Compound	System	Method	Remark	Result
amorphous InGaZnO4 of low density (5.53 g/cm³)	O atom (bonded to 2 In, 1 Ga and 1 Zn; 3.88 Å from the defect) at an O vacancy holding one H (charge +1; as H on metal; the missing O was bonded to 2 In and 1 Ga; nearest metals Ga at 2.0 Å, In at 2.1 Å, In at 2.7 Å, Ga at 3.0 Å and Zn at 3.3 Å)	HSE06 on r2SCAN geometries	such values missed their lab check; a learned potential made the glass	C_Q (e²qQ/h) of ¹⁷O 2.68 MHz
amorphous Al2O3 with 7.2 OH per nm²	reaction OH* + triazole → C2H2N3* + H2O (triazole = 1,2,4-triazole), 1.11 nm² cell, gas at 10 Pa	transition-state theory on r2SCAN+rVV10	not checked against measurements; one patch of a glass that a learned potential made; other bonds change too; the slab has a lower form	Arrhenius activation energy for desorption of the gaseous product at 250 °C 0.62 eV; log₁₀ of the Arrhenius prefactor for desorption of the gaseous reaction product, in s⁻¹, at 250 °C 16.8; lg(k_des/s⁻¹) for gaseous product desorption, T = 250 °C 10.8